DFT results

Compound  Space group  Case  Theory  Remark  Result
non-crystalline In–Ga–Zn oxide with [In]:[Ga]:[Zn] = 1:1:2  -  Ga atom (bonded to 4 O; 3.63 Å from the defect) at an O vacancy (charge +2; the missing O was bonded to 4 Zn; nearest metals Zn at 2.2 Å, Zn at 2.5 Å, Zn at 2.6 Å, Ga at 3.3 Å and Ga at 3.6 Å)  DFT (r2SCAN)  such values missed their lab check; a learned potential made the glass  quadrupole coupling C_Q of ⁷¹Ga 8.5 MHz; field-gradient asymmetry η 0.86
Pd2Al3  P-3m1  free-standing 0.44 nm thick (10-10) film, 4 atomic layers, both faces Al-terminated, 300 K, current along [1-210]  DFT (r2SCAN)  not checked against measurements; very sensitive to the Fermi level  ballistic conductance per width 2.71 G₀/nm; ballistic conductance per cross-sectional area 0.478 ×10¹⁵ S/m²; ratio to the bulk's ballistic conductance per area 0.889; ratio to the bulk's conductivity (at the same constant relaxation time) 0.538
EtSH adsorbed on hydroxylated monoclinic ZrO2(001), with 7.5 bridging OH per nm²  -  coverage 0.93 per nm², intact  rev-vdW-DF2//r2SCAN+rVV10  not checked against measurements  adsorption energy (negative if bound) -0.76 eV
MgZnSe2  P-4m2, no. 115  Gd_Mg, an ordered alloy  DD-RSH-CAM  a charge may not be stable; a further charge may be stable; this method missed its lab check  lowest stable charge -1 e
Pca2₁ Hf0.5Zr0.5O2 with 6.25% Al on cation sites and 3.12% Cl on anion sites  -  stress-free, one quasi-random Hf15Zr15Al2O62Cl2 cell, uniform polarization reversal with the polar and spacer layers swapping roles  r2SCAN+rVV10  -  volume per cation site (at the transition state) 34.18 Å³; calculated band gap (at the transition state) 4.42 eV
aluminum nitride  -  Mn_Al, charge -1, spin 5/2, about C3v symmetry, nucleus: Al with 4 N at 1.84 to 1.91 Å, 3.12 Å from the atom with the most spin, mean of 6 alike  r2SCAN on HSE06 geometries  -  quadrupole coupling eQVzz/h of ²⁷Al -4.41 MHz; net spin on the atom (in its Voronoi cell) 0.013 electrons
free-standing HfO2 slab (parent phase: polar orthorhombic Pca21, orientation: (101), cation layers: 12)  -  polar axis c, with 3 H2O taken up on each face and 1 × (H⁺ taken off on the positive face and H⁺ added on the negative face) per 36 Å² cell  r2SCAN+rVV10  not checked against measurements; the bare film is only metastable  energy change from the bare film (per cell, taking up H2O, negative if favorable) -11.787 eV
interstitial O near the interface of amorphous Al2O3 on amorphous InGaZnO4  -  0.9 Å into the amorphous Al2O3 from interface 2, bonded to 2 O at charge +2, bonded to 3 Al at charge -2  TASK  one site in one model; the glass itself may hold the carrier; not converged with the cell's size; its depth differs with its charge; the same calculation in HSE06 missed its lab check  transition level above valence band of amorphous InGaZnO4 (+1/0) 0.51 eV
HfB2  P6/mmm  N trapped at a vacancy of B, N next to 2 B  r2SCAN+rVV10 on rescaled r2SCAN geometries  not checked against measurements  binding energy of interstitial N to the vacancy (positive if they attract, without zero-point energy) 2.91 eV; binding energy of interstitial N to the vacancy (positive if they attract, with zero-point energy from r2SCAN) 2.95 eV
α-AlF3(01-12) at its fivefold site  -  reaction Al* + 3 F* + NMe3(g) → Al vacancy + AlF3(NMe3)(g) at a top Al atom (originally bonded to 5 F), 1.92 nm² cell  HSE06-D3(BJ)//r2SCAN+rVV10  not checked against measurements  overall reaction energy per atom removed 3.23 eV
aqueous Si-Cl bond hydrolysis in the halogen-etched Si model cluster Si(SiH3)3-Cl  -  2 further explicit waters, in pure water, associative path  LC-ωPBE-D3(BJ)/SMD//B3LYP-D4  this method missed its lab check; the change with temperature is unreliable  log10 of the Eyring rate per bond in s⁻¹ (80 °C, in pure water) 6.5; log10 of the Eyring rate per bond in s⁻¹ (160 °C, in pure water) 6.1
indium phosphide  -  migration of the As_P–V_P pair, path: the lowest for long-range travel, charge -1  DFT (r2SCAN)  a rival form or path lies close; this method missed its lab check  lowest principal value of the saddle's elastic dipole less the ground state's orientation average (positive if it expands the crystal) -4.9 eV; middle principal value of the saddle's elastic dipole less the ground state's orientation average (positive if it expands the crystal) 2.6 eV; highest principal value of the saddle's elastic dipole less the ground state's orientation average (positive if it expands the crystal) 11.1 eV